Task: estimate the SevenNet-l3i5+D3(BJ) (machine-learned potential) result for NaHSe (P4/nmm).
Answer: lowest zone-center optical phonon frequency (negative if imaginary) -120.0 cm-1